{"compound": "monoclinic B1 O3 Sb1", "space_group": "#9", "method": "r²SCAN+rVV10 and r²SCAN", "average ħω_LO [meV]": 67}
{"compound": "monoclinic As3 P1 Si2 Zn2", "space_group": "#5", "method": "DFT-r2SCAN", "E_above_hull [meV/atom]": 4, "atomization energy per atom [eV atom⁻¹]": 3.34, "density ρ [g/cm^3]": 4.42}
{"compound": "orthorhombic Ga1 In1 O5 Sr2", "space_group": "#36", "method": "DFT-r2SCAN", "Sr RMS displacement per axis at 298 K [Å]": 0.079, "In RMS displacement per axis at 298 K [Å]": 0.068, "Ga RMS displacement per axis at 298 K [Å]": 0.069, "O RMS displacement per axis at 298 K [Å]": 0.083}
{"compound": "SrAu2GeSe4", "space_group": "I222", "method": "r²SCAN and r²SCAN+rVV10", "refractive index n_a (E ∥ a)": 2.942, "index of refraction for b-polarized light": 2.500, "index of refraction for c-polarized light": 2.755}